* InNaFr2F6 (Fm-3m): LDA+SOC mean atomic volume 16.9 A^3/atom